BiGe2In (I-42d) was studied in r²SCAN+rVV10, where its volumetric mass density equals 6.41 g/cm³, its decomposition energy (negative if stable) equals 190 meV per atom, its atomisation energy per atom equals 3.16 eV atom⁻¹ and its density of states at the Fermi energy equals 0.10 per eV per atom.
Pd2Si (I4/mmm) was studied in r2SCAN, where its √⟨v_F²⟩ equals 9.34 10⁵ m/s, its plasma frequency ω_p along a equals 6.22 eV, its b-axis plasma frequency equals 6.22 eV and its c-axis plasma frequency equals 8.59 eV.
Within r²SCAN+rVV10, KSbP2S6 (P21) is found to have an E_form of -0.6 eV atom⁻¹.
Within isotropic Eliashberg theory in r²SCAN, C2HoNi (Amm2) is found to have an isotropic Migdal–Eliashberg critical temperature of 2.5 K.
Within r2SCAN, Bi4CaO9 (P2/c) is found to have an electronic dielectric permittivity ε_el (r2SCAN meta-GGA) of 5.91.
Within r2SCAN, Ge4Hf2Zr3 (P21/c) is found to have a magnetic moment per atom of 0.0 Bohr magnetons per atom.
C3Hf4Pd (R-3m) was studied in r²SCAN+rVV10 (remark: without scattering by electrons; metallic, and in good metals electrons carry most of the heat; the lattice part leaves out scattering by electrons, so may be too high), where its κ_lat along the a axis at 300 K from the phonon Boltzmann equation in r2SCAN equals 6.97 W m⁻¹ K⁻¹, its κ_ph(300 K) parallel to b from the Peierls–Boltzmann equation at the r²SCAN level equals 6.97 W m⁻¹ K⁻¹, its κ_L along c at 300 K (r2SCAN-BTE) equals 2.94 W m⁻¹ K⁻¹, its mean κ_lat at 300 K with no phonon–isotope scattering (r2SCAN phonon BTE) equals 5.76 W m⁻¹ K⁻¹ and its r2SCAN-BTE phonon thermal conductivity at 300 K, maximised over all directions equals 6.97 W m⁻¹ K⁻¹.
alpha-PbO2-type GeO2 (Pbcn) was studied in r²SCAN, under hydrostatic pressure, where its bulk modulus B under hydrostatic conditions equals 262 GPa.
Ba2Pd (Pnma) was studied in r²SCAN+rVV10, where its plasma frequency ω_p along a equals 2.50 eV, its b-axis plasma frequency equals 2.26 eV, its c-axis plasma frequency equals 1.57 eV and its maximum directional plasma frequency ω_p,max equals 2.50 eV.
chalcopyrite lithium gallium ditelluride (I-42d) (temperature: 600, carriers: electrons, doping: 19) was studied in AMSET, without screening, in r²SCAN with spin-orbit coupling, where its electron mobility at 600 K (AMSET) equals 10 cm² V⁻¹ s⁻¹, its Seebeck coefficient calculated with AMSET at 600 K and an electron concentration of 10¹⁹ cm⁻³ equals -478 μV K⁻¹ and its AMSET power factor at 600 K and optimal electron doping equals 12.8 μW/(cm K²).
Within r²SCAN+U, In3O6V (R-3) is found to have an average volume per atom of 12 Å³ per atom.
Within r²SCAN+rVV10, harmonic, AsCuGa2Te2 (I-4m2) is found to have a lowest cell-doubling phonon frequency (r2SCAN, negative if imaginary) of 40 cm-1, a r2SCAN maximum zone-center phonon frequency without the nonanalytic correction of 252 cm-1, a frequency of the lowest-lying optic mode at the Brillouin-zone centre (r²SCAN, imaginary taken as negative) of 54 cm-1, a centre of gravity of the r²SCAN vibrational density of states of 150 cm-1, a DFT-r2SCAN zero point energy of 27.8 meV per atom and a high-to-low edge ratio of the lowest-lying vibrational band gap at the r2SCAN level (1 if no gap opens) of 1.
Cd8STe7 (F-43m) was studied in r²SCAN+rVV10, where its volumetric mass density equals 5.68 g/cm³, its decomposition energy (negative if stable) equals 19 meV per atom and its atomisation energy per atom equals 2.47 eV atom⁻¹.
Within HSE06, magnesium aluminium oxide spinel (Fd-3m) is found to have a computed electronic band gap of 7.2 eV.
Within r2SCAN, Mn3NiP2 (Pmc21) is found to have a largest local moment of 3.69 μ_B, a J_s of 0.77 T, an absolute spin polarisation at the Fermi level of 65 % and an energetic preference for ferromagnetism over the lowest-lying alternative ordering of -79 meV per magnetic atom.
YMgSn (I4/mmm) was studied in r²SCAN, with independent particles, where its k (film, λ = 365 nm) equals 2.45 and its film refractive index at 365 nm equals 2.79.
Within r²SCAN+rVV10, the (100) surface of ZnSc2S4 (Fd-3m) (remark: may be polar) is found to have a surface energy per unit area of 0.9 J/m2.
NaInSi2O6 (C2/c) was studied in Boltzmann equation in r²SCAN, where its off-diagonal fraction κ_OD/κ_L at 300 K (BTE, r2SCAN) equals 10.79 %, its lattice thermal conductivity anisotropy ratio κ_max/κ_min at 300 K (BTE, r2SCAN) equals 1.97, its κ_lat along the lowest-conductivity axis (T = 300 K, r²SCAN) equals 3.29 W m⁻¹ K⁻¹, its mean phonon Γ/ω at 300 K (r2SCAN BTE) equals 2.47 % and its Tr(κ_L)/3 at 300 K from DFT (r2SCAN) and the Boltzmann transport equation equals 4.50 W m⁻¹ K⁻¹.
double perovskite Ca2MnO6Re (P21/c) was studied in r²SCAN+U, where its average volume per atom equals 12 Å³ per atom.
cesium metatitanate (Cmcm) was studied in HSE06, where its computed smallest direct band-gap energy E_g,dir equals 5.12 eV.
Within r²SCANh, Pb2TmSbO6 (C2/c) (remark: 4f moments left out) is found to have a magnetic moment per atom of 0.0 Bohr magnetons per atom.
Within r2SCAN, Ge8Ni7Pt (11-2) (P-1) (without spin polarization) is found to have a WF of 5.0 eV.
AgLa2Ni2 (Cmmm) was studied in r2SCAN, where its computed electronic band gap equals 0.0 eV.
beta-hafnium molybdate (C2/c) was studied in r²SCAN+rVV10, where its E_form equals -2.6 eV atom⁻¹.
Within r2SCAN, PaPt2Al (Fm-3m) is found to have a width of the photon-energy range with indefinite permittivity of 0.00 eV, a CIE 1976 a,b chroma of 8, a CIELAB lightness of 78.6, a colour coordinate a* of 1, a b* (yellowness/blueness) of 8 and a minimum plasma energy over polarizations of 4.81 eV.
CoFeZr (Imma) was studied in r²SCAN+DMFT at 600 K with a fixed double counting, paramagnetic, from the conductivity under 0.5 eV, where its effective plasma frequency ω_p from the DMFT optical spectral weight below 0.5 eV equals 4.34 eV.
Within r²SCAN, for the best-conducting or the mean polarisation, PtSr3Zn3 (Imm2) is found to have an E_pl of the lowest plasmon mode (best-conducting or average polarization) of 7.05 eV.
Within r2SCAN, MnO4Ta (P21/c) is found to have a magnetic moment per atom of 0.0 Bohr magnetons per atom.
Within r²SCAN+rVV10, AgAs2In3Te2 (P-4m2) is found to have a shear modulus μ of 19 GPa and an E-modulus of 50 GPa.
Measurements on Sn (grey, Fd-3m) find a formation enthalpy of -2.1 kJ/mol (298 K). beta-elemental tin was studied in r2SCAN, where its E_form equals 0.1 eV atom⁻¹.
Within Meep, on r²SCAN, Al5Pd2Sr (Immm) is found to have an image contrast of the mask's dense lines of 94.3 % and a mask ΔBF between two pitches of 14.3 nm.
LiO3Sc2 (Immm) was studied in r2SCAN, where its Allen-Dynes logarithmic average frequency ω_ln calculated with the r2SCAN functional equals 37.0 meV, its London magnetic penetration depth of the defect-free crystal from r2SCAN equals 55 nm, its clean-limit coherence length (r2SCAN) equals 503 nm, its superconducting gap variation over the Fermi surface (r2SCAN) equals 128 % and its twice the first moment of the Eliashberg function α²F(ω) in r2SCAN equals 711 meV².